Calculated properties

Compound & Case & Functional & Remark & E(-1/-2) − Ev, m-HfO2 [eV] \\
\hline
an O vacancy with 2 N in place of 2 O beside it near the interface of monoclinic HfO2(001) on amorphous SiO2 & 0.7 Å into the monoclinic HfO2 from interface 1 & r²SCAN & one site in one model; the defect moves or rebonds away from this site; includes a wider rearrangement of the stack; the same calculation in HSE06 missed its lab check & 4.09 \\